* (001)-oriented orthorhombic Ag1 Sr4 Zn3 surface [Pmm2], terminated by Sr over Zn and Ag and, on the other side, terminated by Sr over Zn, Zn, Sr, Sr and Ag: r²SCAN mean specific surface energy 0.38 J/m2, average of the principal surface stresses (mean of both faces, tension positive) 0.5 N/m
* (001)-oriented tetragonal Ag3 Cu1 In4 Te8 surface [P-4], terminated by a half-occupied layer of Te over AgIn, 2 Te and CuIn and, on the other side, terminated by a half-occupied layer of Te over AgIn, 2 Te, AgIn, 2 Te and CuIn: r2SCAN+rVV10 mean specific surface energy 0.62 J/m2, average of the principal surface stresses (mean of both faces, tension positive) 0.5 N/m
* (101)-oriented tetragonal Ag1 As2 In3 Te2 surface [P-4m2], terminated by Te over In and Te and, on the other side, terminated by In over As and In: r2SCAN+rVV10 mean specific surface energy 0.70 J/m2, average of the principal surface stresses (mean of both faces, tension positive) 0.4 N/m
* (10-11)-oriented rhombohedral C1 O1 Zr2 surface [R-3m], terminated by O over Zr and, on the other side, terminated by Zr over C: r²SCAN mean specific surface energy 2.13 J/m2, average of the principal surface stresses (mean of both faces, tension positive) 0.2 N/m